Simulation summary

otherwise hydrogen-covered silicon (110) surface, reaction B2H6(g) → BH3* + BH3(g) (dissociative adsorption) at two bonded surface atoms (bare Si and bare Si), 1.25 nm² surface cell
functional: r2SCAN+rVV10
remark: not checked against measurements
adsorption energy before reaction (negative if bound): -0.34 eV
reaction energy from separated reactants to separated products: 0.20 eV

α-cristobalite SiO2(101) surface with 4.9 single silanols/nm², etch step (*CH2)(*O)2SiF + HCl(g) → (*CH2)(*O)SiClF + *OH (HCl breaking the Si-O back bond; CH2 in place of one of the site's O neighbours), 1.63 nm² surface cell
functional: r2SCAN+rVV10
remark: not checked against measurements
reactant adsorption energy (negative if bound): -0.36 eV
product energy minus the sum of the isolated reactant energies: 0.77 eV
E(product) − E(separated reactants) at the best site found: 0.11 eV